DFT results

r²SCAN+rVV10 gives rock salt magnesium selenide a shear modulus of 48 GPa and a Young's modulus of 116 GPa.

r²SCAN+rVV10 predicts that K₂NH₂ (space group C2) has a barrier to sliding of 1.16 meV/Å² and a barrier to sliding, at the harder gap if there are two of 1.16 meV/Å².

HSE predicts that GaGeH3CO3 (space group R-3) has a calculated band gap of 5.46 eV.

r²SCAN predicts that InLa₂KO₅ (space group I4/mcm) has a net moment of 0.00 μB per atom.

vdW-DF3-opt2 gives Cu₂CsSb (space group P4/nmm) an energy of formation of -0.14 eV per atom.

r²SCAN predicts that Zr₂Y₁₇N₂₁ (space group P4/mmm) has a volume of 14.7 Å³ per atom.

r²SCAN predicts that NiCrB₃ (space group Cmcm) has a density of 6.08 g/cm³, a cohesive energy of 5.65 eV/atom and a states at Fermi level of 0.285 per eV per atom.

r²SCAN+rVV10 predicts that Cd3Zn7Cl16 (space group P-1) has a bulk modulus of 19 GPa.

r²SCAN gives the (13-1) surface of Co3NiPt5 (space group C2) a surface energy of 1.74 J/m².

r²SCAN+D4 predicts that Al₂SiS₂ (space group R3m) has an energy of formation of -0.81 eV per atom.

r²SCAN predicts that Ta3Nb2C5 (space group I4/mmm) has a density of 11.73 g/cm³, an energy above competing phases of 16 meV/atom, a cohesive energy of 8.15 eV/atom and a states at Fermi level of 0.31 per eV per atom.

r²SCAN gives Fe₈NiTe₈ (space group Cmm2) an energy of formation of -0.11 eV per atom.

r²SCAN gives Cr₂Ti₃Si₃ (space group Cmcm) a net moment of 0.00 μB per atom.

r²SCAN gives Pt4Cu5Zn (space group P4/m) a net moment of 0.00 μB per atom.

r²SCAN gives Nb₃Ta₄C₆ (space group R3) a shear modulus of 179 GPa and a Young's modulus of 440 GPa.

r²SCAN gives Ru3OsP4 (space group Pm) an energy of formation of -0.54 eV per atom.

r²SCAN predicts that HfLu₂O₄Se (space group R-3m) has a shear modulus of 83 GPa and a Young's modulus of 213 GPa.

r²SCAN+rVV10 predicts that TcBi₃₁As₁₆TeS₃₁ (space group Pm) has a bulk modulus of 37 GPa.

r²SCAN gives Li3La4ZnSbO4Te3 (space group Cm) a density of 5.80 g/cm³, an energy above competing phases of 36 meV/atom and a cohesive energy of 5.00 eV/atom.

r²SCAN predicts that a (100) slab of zinc uranate (space group Imma) has a surface energy of 0.64 J/m².

HSE predicts that silicon carbide (space group P6₃) has a calculated band gap of 3.28 eV. When SiC (4H, P63mc) is measured, the band gap is 3.28 eV (p-type).

r²SCAN gives In₂PdSr (space group Cmcm) a calculated band gap of 0.00 eV.

HSE gives Al16P8I13Br11 (space group P1) a calculated band gap of 2.81 eV.

r²SCAN+rVV10 predicts that MoTaRbSeS₃ (space group Pmm2) has a volume of 23.1 Å³ per atom.

r²SCAN gives NiCo₂Mn₂Sb₂ (space group Pmn2₁) a volume of 14.9 Å³ per atom.

r²SCAN predicts that GaSn2Br5 (space group Cmcm) has a density of 3.86 g/cm³, an energy above competing phases of 84 meV/atom and a cohesive energy of 2.71 eV/atom.

the study of adsorption in HSE06+D4 (starting from r²SCAN's structures) gives the (0001) surface of Pb5Ta4O15 (space group P-3m1) (slab: large) an adsorption energy of OH by HSE06+D4 of 2.38 eV.

r²SCAN predicts that Hf₂Sc₂Bi₂N₃ (space group P-3m1) has a net moment of 0.00 μB per atom.

HSEsol gives Cd₈HgAg₁₅Ge₇BSe₃₂ (space group P1) a calculated band gap of 0.68 eV.

r²SCAN+rVV10 gives MgIn10Se10S6 (space group C2/m) a volume of 24.9 Å³ per atom.

r²SCAN predicts that Be₄Ti₉C₉ (space group R-3m) has a calculated band gap of 0.00 eV.

a calculation of effective masses (r²SCAN on HSE06's structure, without spin-orbit coupling) gives TaSnBaKO₆ (space group F-43m) a holes' distance to the next band at their edge of 0.00 eV.